First-principles data

formula & case & method & remark & mixing energy relative to isostructural B2CSe and B2CS sheets [meV/atom] \\
\hline
B6C3SeS2 & ultrathin sheet & DFT-PBEsol & doubtful: the cell and its end members may not have kept one structure & -10.90 \\